Computed values

* ordered GaSe₀.₅S₀.₅ (Cm, #8): r²SCAN+D3(BJ) volume 23.0 Å³/atom
* (110)-oriented VNbO₄ surface (C2/c, #15), thickness t = 8.8 Å: DFT-r2SCAN surface energy γ 1.23 J m-2
* orthorhombic SiAs₂ (Pbam, #55), free-standing 2D crystal, thickness 1 layer: GW (G0W0 from r²SCAN) computed bandgap energy 2.60 eV
* Sc₃CuAl₂, (101) thin film, approx. thickness: 12 Å, orientation: {310} (parent cubic basis), substitution: Ga for outermost Al: HSEsol electronic density of states near the Fermi level (within about 0.2 eV) 0.397 states/eV per atom
* W₂B (I4/mcm, #140), zinc replacing tungsten (Zn_W), 1 of 16 replaced: DFT-HSE06 ΔE_sub 1.50 eV
* (010)-oriented La₂PtSn₂ surface (C2/m, #12), thickness t = 7.0 Å: DFT-HSE06 electronic density of states near the Fermi level (within about 0.2 eV) 0.500 states/eV per atom
* La₂Zn₂Al₃ (P2₁/m, #11), neutral lanthanum vacancy (V_La) (12-fold site), 28-atom supercell, elemental reference states: DFT-PBEsol energy of formation 3.90 eV
* Mg₂ZrNi₉ (R3̄m, #166), hafnium replacing zirconium (Hf_Zr), 1 of 4 replaced: DFT-PBEsol unit-cell parameter a 4.707 Å, c-axis length 23.36 Å, avg. dopant–NN distance (20 neighbors) 2.981 Å, lattice volume change on a per-atom basis -0.099 %
* (110)-oriented Mo₃Cr₄ surface (I4/mmm, #139), thickness t = 4.2 Å: PET-OMat-S (machine-learned potential) surface energy γ 2.71 J m-2
* ordered Zr₃In₀.₅Al₀.₅ (Pm3̄, #200), germanium replacing aluminum (Ge_Al), 1 of 4 replaced: vdW-DF3-opt1 electronic density of states near the Fermi level (within about 0.4 eV) 1.125 states/eV per atom
* TaAu₄ (I4/mmm, #139), niobium replacing tantalum (Nb_Ta), 1 of 5 replaced: HSE12s electronic density of states near the Fermi level (within about 0.4 eV) 0.374 states/eV per atom
* ZrAg2In (P4mm): DFT-HSE06 computed bandgap energy 0.00 eV